First-principles data

compound, case, method, remark, result
bare Co(0001), "N atom (bonded to 2 C and Si; one of 3 alike) of intact adsorbed SiH(NMe2)3, coverage 1.19 per nm²", RPBE ΔSCF on r2SCAN+rVV10 geometries, "its lab check passed, but had no case like this; at best metastable, as a reacted form is lower; the hole is probably overscreened in this small cell", "N 1s core-level binding energy (CLBE, Fermi-level reference, aligned to one measured peak) 398.92 eV"
α-cristobalite SiO₂(101) slab with single (Q3) silanols at a coverage of 4.9 nm⁻², "N atom (in C4H12N2Sb; bonded to 2 C and Sb; one of 2 alike) of the adsorbed product of the step O-H* + Sb(NMe2)3 → O-Sb(NMe2)2* + HNMe2, surface concentration Γ = 0.61 nm⁻²", PBEsol ΔSCF on r2SCAN+rVV10 geometries, "its lab check passed, but had no case like this; the product may have lower forms; less sure, as electrons probably drifted into a level that the hole pulls down", BE(N 1s) relative to E_vac of the surface prior to adsorption (single-line experimental calibration) 404.06 eV
amorphous HfO₂ surface with OH at an areal density of 6.7 nm⁻², "N atom (in C6H19AlN3; bonded to 2 C and Al, and to Hf of the surface) of reacted Al(NMe2)3 (turned into C6H19AlN3 (with H from the slab, on Hf and O)), surface concentration Γ = 0.84 nm⁻²", HSE06 ΔSCF on r2SCAN+rVV10 geometries, "its lab check passed, but had no case like this; one small patch, and a learned potential made the glass; other products may be lower", BE(N 1s) relative to E_vac of the surface prior to adsorption (single-line experimental calibration) 403.70 eV
hydroxylated h-La₂O₃(0001) with 10.0 OH nm⁻², "N atom (bonded to 2 C, and to La of the surface) of intact adsorbed pyridine, surface concentration Γ = 0.83 nm⁻²", PBEsol ΔSCF on r2SCAN+rVV10 geometries, "its lab check passed, but had no case like this; one of several forms of this termination; the surface is metastable, as it has a lower form; a little less sure, as it converged slowly", BE(N 1s) relative to E_vac of the surface prior to adsorption (single-line experimental calibration) 403.78 eV
bare AlN(10-10), "N atom (bonded to 2 C and Hf, and to Al of the surface; one of 3 alike) of intact adsorbed Hf(NMe2)4, coverage 0.59 per nm²", r2SCAN ΔSCF on r2SCAN+rVV10 geometries, "its lab check passed, but had no case like this; partly dissociated, with a bond stretched by over 18%", "BE(N 1s) relative to E_vac of the surface prior to adsorption (single-line experimental calibration) 403.56 eV; N 1s core-level shift with respect to the substrate line 2.45 eV; N 1s core-level shift excluding final-state screening, relative to the same line of the substrate 1.94 eV; relaxation contribution to the N 1s chemical shift with respect to the substrate peak 0.51 eV"
amorphous Si₃N₄ with surface densities of 4.3 F per nm² and 4.3 NH per nm², "N atom (bonded to H and 2 C, and to Si of the surface; donating an H bond to N) of intact adsorbed HNMe2, surface concentration Γ = 0.86 nm⁻²", r2SCAN ΔSCF on r2SCAN+rVV10 geometries, "its lab check passed, but had no case like this; one small patch, and a learned potential made the glass; the surface is metastable, as it has a lower form", "BE(N 1s) relative to E_vac of the surface prior to adsorption (single-line experimental calibration) 405.65 eV; N 1s core-level shift with respect to the substrate line 2.83 eV; N 1s core-level shift excluding final-state screening, relative to the same line of the substrate 2.20 eV; relaxation contribution to the N 1s chemical shift with respect to the substrate peak 0.63 eV"
amorphous HfO2 on amorphous In2O3, "added N atom (bonded to 1 O at 1.46 Å, 1 In at 2.08 Å and 2 Hf at 2.16 to 2.52 Å; 0.4 Å into the amorphous In2O3 from the interface) at an O vacancy with 2 N in place of 2 O beside it (charge +2; 0.6 Å into the amorphous In2O3 from the interface) in a stack", HSE06 ΔSCF, atoms' shifts narrowly missed their lab check; one small model of the interface; includes a wider rearrangement of the stack, N 1s BE vs. amorphous In₂O₃ VBM (calibrated to one measured line) 395.76 eV
"Si₀.₅Ge₀.₅(100) passivated with OH on the Si end and H on the Ge end of every dimer, switching sides from one dimer to the next in the row", "N atom (in C8H26N4Sn; bonded to H, 2 C and Sn; donating an H bond to O; N-C 1.46 Å, N-Sn 2.30 Å) of reacted Sn(NMe2)4 (turned into C8H26N4Sn (with H2 from the slab, on Ge)), surface concentration Γ = 0.82 nm⁻²", HSE06 ΔSCF on r2SCAN+rVV10 geometries, "its lab check passed, but had no case like this; one random arrangement of the alloy; other products may be lower", BE(N 1s) relative to E_vac of the surface prior to adsorption (single-line experimental calibration) 403.89 eV